Simulation summary

Al₃Sc (Pm3̄m, no. 221), vacancy-mediated migration of Zr, starting from Zr_Al + V_Al, lowest-energy pair with Zr moved to the Sc site
functional: RPBE on r²SCAN geometries
remark: not checked against measurements; an upper bound; activation energies built on it missed their lab check
migration barrier (in all three dimensions): 1.47 eV
top of the highest hop in which the guest moves (above the lowest guest-vacancy pair): 0.89 eV

RuSi (Pm3̄m, no. 221), vacancy-mediated migration of K, substituting for Si, as a complex with a vacant Si site
functional: PBEsol on r²SCAN geometries
remark: not checked against measurements; activation energies built on it missed their lab check
migration barrier (in all three dimensions): 1.72 eV
top of the highest hop in which the guest moves (above the lowest guest-vacancy pair): 1.34 eV

Mo₂N (I4₁/amd, no. 141), Li diffusing interstitially
functional: optB86b-vdW on r²SCAN geometries
remark: not checked against measurements; the host's order may not be its lowest; the perfect host can distort, which makes this less sure
migration barrier (in all three dimensions): 0.10 eV
solution energy at the highest saddle (against bulk Li): 3.27 eV

MoSi2 (I4/mmm), Nb migration by the interstitial mechanism
functional: PBEsol on r²SCAN geometries
remark: not checked against measurements
migration barrier (within the (001) plane): 1.63 eV
upper bound on the migration barrier (in all three dimensions): 3.37 eV
energy of the true interstitial above the lowest form, where it takes a host atom's site: 0.40 eV
migration barrier as a true interstitial, never resting on a host atom's site: 1.23 eV

Pt (Fm3̄m, no. 225), migration of the Re_Pt–V_Pt pair, path: the lowest for long-range travel
functional: RPBE
migration barrier: 2.49 eV

diffusion of the interstitial O along the coincidence interface of Al3Sc(111) with two sheets of graphene, surface cell ratio 3:16, relative rotation 30°, residual graphene strain 1.8% / 1.8%
functional: rev-vdW-DF2
remark: the same calculation in r2SCAN missed its lab check; an idealized interface
migration barrier (along [10-1]): 0.98 eV
migration barrier (along [-12-1]): 0.98 eV
migration barrier in the easiest direction minus the bulk's: 0.48 eV
migration barrier in the easiest direction minus the bulk's, plus the segregation energy: -0.94 eV

TiSi₂ (Fddd, no. 70), vacancy-mediated migration of Y, substitutional on the Ti site, paired with V_Ti, lattice parameters a < b < c
functional: RPBE on r²SCAN geometries
remark: not checked against measurements; an upper bound; activation energies built on it missed their lab check
migration barrier (along [10-1]): 3.52 eV
upper bound on the migration barrier (in all three dimensions): 3.59 eV
top of the highest hop in which the guest moves (above the lowest guest-vacancy pair): 3.20 eV

diffusion of the O interstitial or interstitialcy along the Σ13 (510)[001] symmetric tilt grain boundary in rock-salt TiN
functional: RPBE
remark: not checked against measurements
migration barrier (along [001]): 1.01 eV
migration barrier (along [1-50]): 4.61 eV
migration barrier in the easiest direction minus the bulk's: 0.13 eV
migration barrier in the easiest direction minus the bulk's, plus the segregation energy: -5.60 eV

Ta (P42/mnm), Ni migration by the interstitial mechanism
functional: optB86b-vdW on r²SCAN geometries
remark: not checked against measurements; a lower path may be missing; activation energies built on it missed their lab check
migration barrier (along [001]): 1.01 eV
upper bound on the migration barrier (in all three dimensions): 1.03 eV

Ru₂Al₃ (I4/mmm, no. 139), vacancy-mediated migration of Os, substituting for Al, as a complex with a vacant Al site
functional: RPBE on r²SCAN geometries
remark: not checked against measurements; an upper bound; activation energies built on it missed their lab check
migration barrier (within the (001) plane): 0.97 eV
upper bound on the migration barrier (in all three dimensions): 2.68 eV
top of the highest hop in which the guest moves (above the lowest guest-vacancy pair): 0.67 eV

Ni₃Si (Pm3̄m, no. 221), vacancy-mediated migration of Al, substituting for Ni, as a complex with a vacant Ni site
functional: PBEsol on r²SCAN geometries
remark: not checked against measurements; an upper bound; activation energies built on it missed their lab check
migration barrier (in all three dimensions): 1.08 eV
top of the highest hop in which the guest moves (above the lowest guest-vacancy pair): 0.75 eV

ZrB₂ (P6/mmm, no. 191), vacancy-mediated migration of Sc, substituting for Zr, as a complex with a vacant Zr site
functional: r2SCAN
remark: not checked against measurements; activation energies built on it missed their lab check
migration barrier (within the (001) plane): 5.89 eV
upper bound on the migration barrier (in all three dimensions): 8.37 eV
top of the highest hop in which the guest moves (above the lowest guest-vacancy pair): 4.83 eV